## Y18MgMo5O36 (space group P3)
r²SCAN+U results
remark: the magnetic order is undecided
magnetic moment: 0.03 μ_B/atom

## CaYO(BO3) (space group Pnma)
r²SCAN results
crystallographic density Dx: 3.77 g/cc
signed distance to the hull of all other phases (positive above): -8 meV per atom
cohesion energy: 6.78 eV atom⁻¹

## Rh5Ge3 (space group Pbam), (010) surface
r²SCAN results
specific surface energy: 1.74 J m⁻²

## Ac3Sc2AsS6 (space group Cmc21)
r²SCAN+rVV10 results
shear modulus of elasticity: 22 GPa
Young modulus: 59 GPa

## NaYBr4 (space group P2/c), (100) slab
r²SCAN results
specific surface energy: 0.10 J m⁻²

## Sb3AsTe2 (space group P-3m1)
r²SCAN+D4 results
crystallographic density Dx: 6.31 g/cc
signed distance to the hull of all other phases (positive above): 45 meV per atom
total density of states (TDOS) at EF: 0.06 per eV per atom

## Sc2WO6 (space group Pbcn)
r²SCAN results
bulk modulus K: 188 GPa

## TiNi2Pt (space group Cmcm), (112) slab, NM calculation
r²SCAN results
specific surface energy: 2.41 J m⁻²